Computed values

compound  symmetry  method  energy of mixing from RbCl and RbH in the Fm-3m structure [meV/atom]
Rb₂HCl  P4/mmm  RPA@r2SCAN  27.88